Simulation summary

Task: estimate the DFT (r2SCAN) result for CuIn5Se4S4 (F-43m).
Answer: density 5.41 g/cm³, energy above competing phases 20 meV/atom and cohesive energy 3.37 eV/atom

Q: What does hybrid DFT (HSE06) give for Cu3SnS4 (I-42m)?
A: The volume is 19 Å³ per atom.

Task: estimate the the study of doping limits (r2SCAN+rVV10, against HSE06's band edges) result for Sb2TeCl (R-3m).
Answer: p-type doping limit above the valence-band top 0.17 eV

Q: What does DFT (r2SCAN) give for the (001) surface of La2ZnO4 (Cmce) (remark: may be polar)?
A: The surface energy is 2.0 J/m².

Task: estimate the DFT (r2SCAN) result for CuMg2AlSe4 (I-42m).
Answer: bulk modulus 58 GPa

Task: estimate the DFT (r2SCAN) result for the Mg6Ni (100) surface (Cmcm) (no spin).
Answer: work function 3.5 eV

Task: estimate the evGW0 result for Sn2Te5 (C2/m).
Answer: calculated band gap 0.5 eV

Task: estimate the DFT (r2SCAN) result for the ScPd5Sb (113) surface (P4/mmm).
Answer: work function 4.6 eV

Q: What does r2SCAN+U give for Gd3CuO6 (P-1)?
A: The density is 7.84 g/cm³ and the energy above competing phases is 27 meV/atom.

Q: What does r2SCAN+D4 give for the rhombohedral diarsenic tritelluride (0001) surface?
A: The surface energy is 0.1 J/m².

Q: What does DFT (r2SCAN) give for CoNiSi4 (R-3m)?
A: The shear modulus is 89 GPa and the Young's modulus is 230 GPa.

Task: estimate the DFT (r2SCAN) result for Cu2Cd3P10 (R3m).
Answer: formation energy -0.2 eV per atom

Task: estimate the DFT (r2SCAN) result for Gd3SnO (Pnma).
Answer: density 8.74 g/cm³, energy above competing phases 94 meV/atom, cohesive energy 5.23 eV/atom and states at Fermi level 0.48 per eV per atom

Q: What does r2SCAN+rVV10 give for VMo2O6 (P42/mnm)?
A: The density is 5.93 g/cm³, the energy above competing phases is 29 meV/atom and the cohesive energy is 6.09 eV/atom.

Q: What does r2SCAN+rVV10 give for In2Ti2O7 (C2/m)?
A: The formation energy is -2.7 eV per atom.

Q: What does r2SCAN+U give for HfZr7Mo8O32 (I-42m)?
A: The net magnetic moment is 0.3 μB per atom.

Q: What does DFT (r2SCAN) give for the Nowotny phase Nb5Si3N (11-21) surface?
A: The surface energy is 2.3 J/m².

Q: What does hybrid DFT (HSE06) give for thallic fluoride (Pnma)?
A: The calculated band gap is 3.3 eV.

Q: What does DFT (r2SCAN) give for Mg15ZrSi16O48 (Cmm2)?
A: The calculated band gap is 0.8 eV.

Q: What does DFT (r2SCAN) give for the SrRh2As2 (001) surface (I4/mmm)?
A: The work function is 1.6 eV.

Q: What does DFT (r2SCAN) give for the (114) surface of BeCdGe2P4 (I-42m) (remark: may be polar)?
A: The surface energy is 0.9 J/m².

Task: estimate the DFT (r2SCAN) result for La2Ni4GaSi3 (P-4m2).
Answer: mean energy of a set of vacancies 1.54 eV

Q: What does DFT (r2SCAN) give for Eu3InN (Pm-3m)?
A: The net magnetic moment is 4.3 μB per atom.

Q: What does hybrid DFT (HSE06) give for potassium metaaluminate (I-42d)?
A: The calculated least direct gap is 5.90 eV.